Calculated properties

compound  symmetry  functional  formation enthalpy [eV per atom]
Ti2Au2NiCuZn2  P-4m2  DFT-HSE06  -0.3
Cu1 Hf1 La1 S4  Imma  DFT-r2SCAN  -1.6